| compound | system | theory | remark | result |
|---|---|---|---|---|
| SiO2(0001) (α-quartz, 9.7 geminal SiOH/nm²) | etch step (*O)SiF3 + PF5(g) → *OPF4 + SiF4(g) (PF5 breaking the last Si-O back bond; once the site has reacted with 1 HF), 1.44 nm² surface cell | rev-vdW-DF2//r²SCAN+rVV10 | r2SCAN+rVV10 missed its lab check on barriers; other bonds change too; the saddle covers only part of the step | reverse barrier (from the adsorbed products) 1.05 eV |
| Si(100)-(2×1):H with one H on each dimer atom | etch step (*Ge)(*Si)(*SiH)SiF + HF(g) + H2O(g) → (*Si)(*SiH)SiF2 + *GeH + H2O(g) (HF breaking the Si-Ge back bond, with H2O as the proton's relay; Ge in place of one of the site's Si neighbours), 1.18 nm² surface cell | ωB97M-V//r²SCAN+rVV10 | r2SCAN+rVV10 missed its lab check on barriers; a higher saddle may lie on the way; the saddle covers only a later part of the step; the saddle covers only part of the step | reverse barrier (from the adsorbed products) 1.50 eV |
| SiO2/Si(001) | Si dangling bond (backed by three Si, a model of the Pb1 centre) near the interface, 0.6 Å into the Si from interface 2, total charge 0, reaction: Si• + H2 → Si-H + H | HSE06 hybrid DFT | one path at one site in one model; the products have a lower arrangement; this method missed its lab check | reverse barrier 0.04 eV; reaction energy (final less initial state) 1.00 eV |
| model 2 of the a-SiO2/a-InGaZnO4 interface with a nearby oxygen vacancy | 6.4 Å into the amorphous InGaZnO4 from interface 2, total charge 0, reaction: the O vacancy + H2 → 2 H on its cations | HSE06 hybrid DFT | one path at one site in one model; an end point may not be fully relaxed; more than one step, with one saddle converged; not checked against measurements | reverse barrier 1.07 eV |
| Si dangling bond (three C back bonds) near the interface of SiO2 with the polar faces of 4H-SiC | 0.8 Å into the 4H-SiC from interface 1, the Si face, (0001), of 4H-SiC against SiO2, total charge -1, reaction: Si-H + H in a bond of the channel → bare Si + H2 | HISS | one path at one site in one model; the bonds that change differ from those named; an end point may not be fully relaxed; more than one step, with one saddle converged; the path dips below its end; the same calculation in HSE06 missed its lab check | reverse barrier 1.01 eV |
| bare (0001) surface of α-Al2O3 | ligand transfer O* + Hhfac → O-H* + hfac*, which hands hfac to a top Al atom (originally bonded to 3 O), 1.37 nm² surface cell | ωB97M-V//r²SCAN+rVV10 | not checked against measurements; a barrierless path may exist; a higher saddle may lie on the way; a lower path may exist; the saddle covers only a later part of the step; the saddle covers only part of the step; the saddle may be that of another motion | reverse barrier 0.03 eV |